Ge(100)-(2×1) passivated with one Br per dimer atom (two per dimer), etch step (*Ge)2GeBr2 + Br(g) → (*Ge)GeBr3 + *Ge• (Br• breaking the Ge-Ge back bond; once the site has reacted with 1 Br2), in-plane supercell area: 1.28 nm2 by r2SCAN+rVV10 (remark: this method missed its lab check on barriers; includes the strain of a crowded layer; its electronic state is in doubt; one ligand starts as a bridge to another atom; other bonds change too; semilocal DFT tends to lower or remove radicals' barriers) → activation energy Ea, referenced to the adsorbed state 0.36 eV, barrier for the reverse step, starting from an intermediate 1.33 eV, max_(i<j) (Ej − Ei) along the reaction path 0.78 eV